DFT results

r2SCAN+rVV10 gives SrGaGe in P63/mmc a shear modulus G of 42 GPa and an E-modulus of 99 GPa.
r2SCAN+rVV10 predicts that chalcopyrite CuAlTe$_2$ has an aa component of the lattice thermal conductivity tensor at room temperature (BTE with r2SCAN force constants) of 11.06 W/m-K, a BTE-calculated b-direction phonon thermal conductivity κ$_{ph}$ at room temperature in r2SCAN of 11.06 W/m-K, a c-axis κ$_{lat}$ at room temperature from first-principles Boltzmann transport (r²SCAN) of 10.71 W/m-K, a Λ at κ$_{cum}$/κ$_L$ = 0.5 (r2SCAN phonon BTE, 300 K) of 198.5 nm, a lattice contribution to the thermal conductivity at room temperature (directional average, single isotope per element, r2SCAN + BTE) of 11.20 W/m-K and a four-phonon contribution to the total scattering rate of heat-carrying phonons at room temperature (BTE, r2SCAN) of 17.0 %. When it is measured, the thermal conductivity is 0.0325 W/(cm K) (chalcopyrite) and the thermal conductivity is 0.032 W/(cm K) (chalcopyrite).
r2SCAN gives the (110) surface of NaLaScSbO6 in P21 a surface energy γ of 1.2 J/m².
r2SCAN gives MgZn4Te5 in I-4 (gap: own, wavelength: 1550, thickness: 500) a calculated offset of the absorption edge above E$_g$ of 0.04 eV, a calculated Kane energy parameter of the lowest vertical band-to-band transition of 14.35 eV, a real refractive index (1550 nm) of 2.68 and an optical anisotropy Δn (1550 nm) of 0.001.
Boltzmann equation in r2SCAN, with Ge's mass set to 47.9 predicts that TiGeO$_4$ in I4$_1$md (temperature: 300, grain: 20, mass of: Ge, mass: 47.9) has an average lattice thermal conductivity at room temperature for a grain size of 20 nm (BTE, r2SCAN, atomic mass of one element modified) of 4.94 W/m-K.
r2SCAN, from the optical spectrum predicts that ZrCuGeAs in P4/nmm has a plasma frequency of the Drude term of 3.07 eV.
r2SCAN+rVV10 predicts that PdIn6Sn2 in C2 has a net magnetic moment μ of 0.0 μ_B/atom.
r2SCAN+rVV10 predicts that Ag2HgGeTe4 in I-4 has a crystallographic density D$_x$ of 6.55 g/cm3, an energy relative to competing phases of 7 meV atom⁻¹ and a cohesive energy of the solid of 2.73 eV/atom.
Ziman's formula (on r2SCAN's electron-phonon coupling, with PBEsol's spin-orbit correction) predicts that CuAu$_2$SbTe$_4$ in I-42m has a (1/ρ)(dρ/dT) of the phonon-limited resistivity at room temperature in r2SCAN with any SOC correction of 0.340 % per K.
optB86b-vdW predicts that Rb2Se3 in Cmc21 has a net magnetic moment μ of 0.0 μ_B/atom.
HSE06 predicts that Al$_3$BC$_3$ in P6$_3$/mmc has a calculated direct band gap of 3.23 eV.
optB86b-vdW predicts that β-GaSe in P63/mmc has a net magnetic moment μ of 0.0 μ_B/atom.
r2SCAN+rVV10 predicts that InGaTe in P3m1 has a bulk modulus of 36 GPa.
r2SCAN gives the CoSn$_2$ (312) surface in I4/mcm a WF of 4.4 eV.
r2SCAN gives CsSb$_2$F$_7$ in C2/c a bulk modulus of 18 GPa.
r2SCAN predicts that PdCu4 in Cmmm has a shear modulus G of 56 GPa and an E-modulus of 152 GPa.